Computed values

Br/Cu(111) at a coverage of 4.6 atoms/nm², recoil ejection of CuBr from the surface, collective kick of the CuBr unit (shared ligands in) along the surface normal, outward, 9 Cu–Cu and 2 Br–Cu bonds to the surface, Cu at −2.02 Å relative to the highest atom, 0.66 nm² cell, 0 K, one 5.127 eV trajectory
functional: r2SCAN molecular dynamics
magnetic moment within the CuBr's atomic spheres (at 22.05 fs): 0.00 μB
magnetic moment within the CuBr's atomic spheres (at 43.8 fs): 0.00 μB
magnetic moment within the CuBr's atomic spheres (at 66.62 fs): 0.00 μB
magnetic moment within the CuBr's atomic spheres (at 93.24 fs): 0.00 μB
magnetic moment within the CuBr's atomic spheres (at 128.9 fs): 0.00 μB
magnetic moment within the CuBr's atomic spheres (at 168.9 fs): 0.00 μB